DFT results

According to LDA, an atomically thin sheet of tin platinum selenide SnPtSe4 (C2/m) (3L) has a calculated minimum direct energy gap of 0.709 eV.